DFT results

K$_{2}$TeSe$_{2}$ (#36) | r2SCAN+rVV10 | mean atomic volume 31.3 Å3/atom
AlB$_{3}$N$_{4}$ (#215) | r2SCAN | mean atomic volume 7.0 Å3/atom
SmBiMoO$_{5}$ (#2) | r2SCAN+rVV10 (remark: 4f moments left out) | total magnetic moment per atom 0.00 Bohr magnetons per atom
Sr$_{3}$MgAs$_{2}$F$_{4}$ (#160) | r2SCAN+rVV10 | calculated band gap 0.00 eV
CrMnAsF (#59) | r2SCAN+rVV10 | formation enthalpy -1.11 eV/atom
Zn2Ti2O5 (Cmc21) | r2SCAN+U | energy relative to competing phases 50 meV atom⁻¹
LaCu$_{5}$Si (#62) | r2SCAN | mean atomic volume 15.2 Å3/atom
Be$_{2}$B (#140) | r2SCAN | total magnetic moment per atom 0.00 Bohr magnetons per atom
OsNbO$_{4}$ (#109) | r2SCAN | density 8.55 g/cm^3 | energy relative to competing phases 81 meV atom⁻¹ | cohesive energy E$_{c}$ 6.32 eV/atom | N(E$_{F}$) 0.08 per eV per atom
Pb$_{2}$Sb$_{2}$Te$_{3}$(01$\bar{1}$5) (#166) | r2SCAN+rVV10 | E$_{vac}$ − E$_{F}$ 4.45 eV
Fe$_{3}$NiGe$_{4}$(01$\bar{1}$2) (#146) | r2SCAN | surface energy 1.03 J/m2
NaSrGd$_{2}$Y$_{3}$O$_{5}$Cl$_{6}$ (#8) | HSE06 | total magnetic moment per atom 0.00 Bohr magnetons per atom